Computed values

[harmonic transition-state theory on rev-vdW-DF2] the reaction cyclo[C(CHC)CCHCHCH]* + O* → cyclo[C(CHC)CCCHCH]* + OH* on Ir(111) (remark: this method missed its lab check on barriers): log10 of the forward rate constant in s⁻¹ at 200 °C, per site at unit coverages = -1.4, log10 of the forward rate constant in s⁻¹ at 300 °C, per site at unit coverages = 1.3, log10 of the forward rate constant in s⁻¹ at 400 °C, per site at unit coverages = 3.2, log10 of the reverse reaction rate per site in s⁻¹ at unit coverages and 300 °C = 6.3
[detailed balance with unit sticking on r²SCAN+rVV10//rev-vdW-DF2] SiCl2 adspecies on the Si termination of Mo5Si3(110) (remark: the same calculation in rev-vdW-DF2 missed its lab check on binding energies): log10 of the rate constant for desorption in s⁻¹ at 200 °C = -12.9, log10 of the rate constant for desorption in s⁻¹ at 300 °C = -7.8, log10 of the rate constant for desorption in s⁻¹ at 400 °C = -4.2
[LAK on r²SCAN geometries] non-crystalline In-Zn oxide of metal composition In:Zn = 5:1, O atom (of those within 4 Å) whose 1s level changes most at an O vacancy (charge 0) (remark: such values missed their lab check; a learned potential made the glass; most sites may ionize in a larger cell; some sites aren't minima in HSE06; some sites include a lasting rearrangement of the glass): mean absolute ¹⁷O NQCC (C_Q) of 6 oxygen sites = 3.61 MHz, smallest absolute ¹⁷O NQCC (C_Q) of 6 oxygen sites = 0.73 MHz, highest absolute value of C_Q(¹⁷O) across 6 sites = 4.93 MHz, standard deviation (1σ) of the magnitude of the ¹⁷O quadrupolar coupling constant C_Q over 6 sites = 1.61 MHz
[HSE] wurtzite aluminium nitride in #186, Pd_i (remark: a lower state may be missing; this method missed its lab check on levels): E_ZPL (electron capture, initial charge +1) = 3.81 eV, Franck-Condon shift d_FC for capture of an electron by a center of charge +1 = 0.92 eV, average phonon energy for electron capture in charge state +1 = 74 meV, lower bound to the Huang-Rhys S factor for electron capture at a centre in charge state +1 = 12.5, classical barrier for nonradiative electron capture in the +1 charge state = 2.25 eV, emission peak energy for radiative electron capture in charge state +1 = 2.88 eV
[optB88-vdW on rev-vdW-DF2 geometries] bare W(110), ordered monolayer of the amine C18H39N (R-NH2 → RNH2*, R = octadecyl), 4.04 molecules per nm², 2 per cell (remark: not checked against measurements): monolayer formation energy per molecule from the uncoated substrate and the vapor (negative values favorable) = -3.22 eV
[r²SCAN+rVV10] layered hexagonal (held flat) Al0.83Sc0.17N with Ga on 8.33% of the cation sites, stress-free, one quasi-random Al36Sc8Ga4N48 cell: volume/cation = 20.78 Å3, lattice parameter ratio c/a = 1.263
[rev-vdW-DF2//r²SCAN+rVV10] OH-terminated amorphous Ta2O5 (4.7 OH nm⁻²), reaction C4H12NSi* + H2O → C4H13NOSi + H* at a full inhibitor layer of bis(dimethylamino)dimethylsilane (bound by SiMe2(NMe2)2 + H* → SiC4H12N* + C2H7N; 3.1 per nm²), 1.27 nm² surface unit cell (remark: r2SCAN+rVV10 missed its lab check on layers' densities and losses; one patch of a glass that a learned potential made; the slab has a lower form): energy change of reaction from isolated reactants to adsorbed products = -0.41 eV, ΔE, separated reactants → separated products = 0.46 eV, desorption energy E_des of the gas-phase product = 0.87 eV
[r²SCAN] Si3Ge:P (space group P-4m2, 12.5% of Ge sites, [P] = 1.5×10²¹ cm⁻³), ordered alloy supercell, periodic charge-neutral doping, pristine r2SCAN lattice constants (remark: not checked against measurements; rough, as the carriers share unlike valleys): mean lattice strain Δa/a on cell relaxation = -0.384 %, relative c-axis expansion expected on cell optimization = -0.300 %, basal-plane strain upon cell relaxation = -0.426 %, dopant lattice expansion coefficient β = (Δa/a)/N = -2.55 Å3, calculated bandgap shift caused solely by the dopants' lattice strain = -0.032 eV